| crystal | symmetry | functional | remark | formation enthalpy [eV/atom] |
|---|---|---|---|---|
| tetragonal CdIn<sub>2</sub>GeAs<sub>4</sub> | I-42m | HSE06 | - | -0.3 |
| orthorhombic AgSn<sub>4</sub> | Ccce | BEEF-vdW | - | 0.1 |
| WRh | Pmma | r²SCAN+SOC | - | -0.1 |
| orthorhombic ordered Mo<sub>0.5</sub>W<sub>1.5</sub>Ta | Amm2 | TM | doubtful: it includes the strain energy of another functional's geometry | -0.1 |
| cubic LiCo<sub>2</sub>Si | Fm-3m | RPA@PBEsol | doubtful: it includes the strain energy of another functional's geometry | -0.3 |
| Sc3Ir2Cu | P4/mmm | LAK | - | -0.9 |
| orthorhombic Na<sub>3</sub>AsS<sub>4</sub> | Pmn2<sub>1</sub> | rVV10 | doubtful: it includes the strain energy of another functional's geometry | -0.8 |
| rhombohedral ordered Ge<sub>0.5</sub>Si<sub>3.5</sub>C | R3m | OFR2 | - | 0.3 |